{"compound": "gas-phase negative ion formation via e⁻ + GaClBr2 → GaBr2 + Cl⁻", "method": "CCSD(T)//ωB97X-D3(BJ)", "remark": "not checked against measurements", "thermochemical threshold at 0 K [eV]": 0.56}
{"compound": "gas-phase dissociative electron attachment e⁻ + Zn(OH)(hfac) → Zn(OH)⁻ + hfac", "system": "hfac: hexafluoroacetylacetonato", "method": "r2SCAN-D4//ωB97X-D3(BJ)", "remark": "not checked against measurements", "thermochemical threshold at 0 K [eV]": 2.73}